First-principles data

Formula, Symmetry, Method, G_VRH [GPa], VRH-averaged elastic modulus E [GPa]
Mn3NiTe4, P2/m, SevenNet-0 (machine-learned potential), 21.92, 57.70
SnGa2MgN4, Pm, MACE-MPA-0 (machine-learned potential), 68.67, 174.5